Simulation summary

| Crystal | Case | Method | Remark | Free energy of adsorption with harmonic vibrational contributions at 200 °C and 10 Pa [eV] | Free energy of adsorption with harmonic vibrational contributions at 300 °C and 10 Pa [eV] | Free energy of adsorption with harmonic vibrational contributions at 400 °C and 10 Pa [eV] |
|---|---|---|---|---|---|---|
| Al(CH3)Cl2 adsorbed on Rh(100) | - | rev-vdW-DF2 | this method missed its lab check on binding energies; some starts fell apart, so it may be short-lived | -1.02 | -0.76 | -0.50 |
| Al(acac)I2/Ni2Al3(10-11) (Al-terminated) | acac: acetylacetonate | optB88-vdW//rev-vdW-DF2 | the same calculation in rev-vdW-DF2 missed its lab check on binding energies; some starts fell apart, so it may be short-lived | -1.46 | -1.14 | -0.81 |
| EtCpH adsorbed on Al/Ru-terminated RuAl(110) | EtCpH: 1-ethylcyclopentadiene | optB88-vdW//rev-vdW-DF2 | the same calculation in rev-vdW-DF2 missed its lab check on binding energies | -0.63 | -0.33 | -0.03 |
| AlH2Cp adsorbed on Al/Cu-terminated θ-CuAl2(101) | - | r2SCAN+rVV10//rev-vdW-DF2 | the same calculation in rev-vdW-DF2 missed its lab check on binding energies | -0.49 | -0.22 | 0.04 |
| Zr(CH3)2Cp2 adsorbed on Al-terminated D023-ZrAl3(110) | - | r2SCAN+rVV10//rev-vdW-DF2 | the same calculation in rev-vdW-DF2 missed its lab check on binding energies | 0.58 | 0.87 | 1.15 |
| Ni(Me-amd)2 adsorbed on Ni/Si-terminated NiSi(010) (axes b < a < c) | Me-amd: N,N'-dimethylacetamidinate | rev-vdW-DF2 | this method missed its lab check on binding energies; the surface itself rearranges; some starts fell apart, so it may be short-lived | -3.17 | -2.81 | -2.45 |
| CO2 adsorbed on Al-terminated NiAl(100) | - | rev-vdW-DF2 | this method missed its lab check on binding energies | -0.93 | -0.68 | -0.43 |
| AlH2(Me-amd) adsorbed on Al/Cu-terminated η2-CuAl(001) (axes b < c < a) | Me-amd: N,N'-dimethylacetamidinate | optB88-vdW//rev-vdW-DF2 | the same calculation in rev-vdW-DF2 missed its lab check on binding energies | -0.83 | -0.48 | -0.14 |
| SiH2Br2 adsorbed on Sc/Si-terminated ScSi(010) (axes c < a < b) | - | optB88-vdW//rev-vdW-DF2 | the same calculation in rev-vdW-DF2 missed its lab check on binding energies; an adsorbate has partly split; some starts fell apart, so it may be short-lived | -2.11 | -1.87 | -1.63 |
| CH3OH adsorbed on Si/Ti-terminated C54-TiSi2(131) (axes a < b < c) | - | rev-vdW-DF2 | this method missed its lab check on binding energies | -0.14 | 0.10 | 0.33 |